Calculated properties

| Crystal | Case | Theory | Remark | Result |
|---|---|---|---|---|
| clean Cu(110) | ordered monolayer of the amine C18H39N (R-NH2 → RNH2*, R = octadecyl), 5.58 molecules per nm², 1 per cell | r2SCAN+rVV10 on rev-vdW-DF2 geometries | this kind of calculation missed its lab check; such changes were mostly too negative; a thicker slab binds a little more weakly | change in work function after coating (Δφ) -2.76 eV |
| clean Ta(110) | ordered monolayer of the thiol C12H23F3S (R-SH → RS* + ½ H2, R = 12,12,12-trifluorododecyl), 3.72 molecules per nm², 2 per cell | r2SCAN+rVV10 on rev-vdW-DF2 geometries | this kind of calculation missed its lab check; such changes were mostly too negative | change in work function after coating (Δφ) -1.32 eV |
| unpassivated (110) face of rutile-structured TiO₂ | ordered monolayer of the carboxylic acid C12H22O2 (R-COOH → RCOO* + H*, R = undec-10-enyl, H* on a surface anion), 2.61 molecules per nm², 1 per cell | optB88-vdW on rev-vdW-DF2 geometries | this kind of calculation missed its lab check; sensitive to the slab's thickness; such changes were mostly too negative | work function shift ΔΦ on coating (vacuum-level step, excluding band bending) -1.40 eV |
| clean Au(111) | ordered monolayer of the alcohol C12H26O (R-OH → RO* + ½ H2, R = dodecyl), 5.49 molecules per nm², 2 per cell | rev-vdW-DF2 | this kind of calculation missed its lab check; such changes were mostly too negative; without the herringbone reconstruction | change in work function after coating (Δφ) -0.76 eV |
| (-111) face of bare monoclinic ZrO₂ | ordered monolayer of the carboxylic acid C7HF5O2 (R-COOH → RCOO* + H*, R = pentafluorophenyl, H* on a surface anion), 3.38 molecules per nm², 3 per cell | optB88-vdW on rev-vdW-DF2 geometries | this kind of calculation missed its lab check; such changes were mostly too negative | work function shift ΔΦ on coating (vacuum-level step, excluding band bending) -0.11 eV |